Computed values

According to DFT (r2SCAN), a Ga atom (neighbours O at 1.84, 1.84 and 1.87 Å; nearest metal Ga at 2.69 Å; 3.18 Å from the defect) with the most spin in its sphere at an O vacancy holding one H (charge 0; as H on metal; the missing O was bonded to 3 Ga; nearest metals Ga at 1.5 Å, Ga at 2.9 Å, Ga at 3.1 Å, Ga at 3.2 Å and Ga at 3.3 Å) in amorphous Ga-Zn oxide (Ga:Zn = 5:1) (remark: a learned potential made the glass; this form is never the stable one in HSE06) has a N_s↑ − N_s↓ in the atom's PAW sphere of 0.083 electrons, an on-site p spin magnetisation within the PAW radius of 0.098 electrons and a net spin of d character in the atom's projector augmented-wave sphere of 0.019 electrons. According to HSE06 on r2SCAN geometries, an In atom (neighbours O at 2.12, 2.13, 2.14, 2.17 and 2.17 Å; nearest metal Zn at 2.97 Å; 5.96 Å from the defect) at an O vacancy holding one H (charge 0; as H on metal; the missing O was bonded to 1 In and 3 Zn; nearest metals Zn at 1.8 Å, Zn at 2.3 Å, Zn at 2.3 Å, In at 3.1 Å and Zn at 3.6 Å) in a-In–Ga–Zn–O with cation ratio In:Ga:Zn = 2:1:2 (remark: a learned potential made the glass; this form is never the stable one in HSE06) has a N_s↑ − N_s↓ in the atom's PAW sphere of 0.003 electrons, an on-site p spin magnetisation within the PAW radius of 0.002 electrons and a net spin of d character in the atom's projector augmented-wave sphere of 0.001 electrons.